Simulation summary

Co<sub>B</sub> in c-BN (charge 0, spin 1, about Cs symmetry, nucleus: N with 3 B at 1.51 to 1.55 Å and 1 Co at 1.77 Å, 1.77 Å from the atom with the most spin) was studied in r²SCAN on HSE06 geometries (remark: in a test radical the isotropic part was over 25% off the all-electron value), where its isotropic hyperfine parameter A<sub>iso</sub> of ¹⁴N equals 2.25 MHz and its nitrogen-14 anisotropic hyperfine parameter (A∥ − a)/2 equals -1.47 MHz.

As on N's site next to interstitial H in wurtzite GaN (P63mc) (charge 0, spin 1/2, about Cs symmetry, nucleus: N with 4 Ga at 1.94 to 1.95 Å, 4.82 Å from the atom with the most spin, mean of 2 alike) was studied in r²SCAN on HSE06 geometries (remark: this charge is never the stable one; in a test radical the isotropic part was over 25% off the all-electron value), where its isotropic hyperfine parameter A<sub>iso</sub> of ¹⁴N equals 4.41 MHz and its nitrogen-14 anisotropic hyperfine parameter (A∥ − a)/2 equals 0.21 MHz.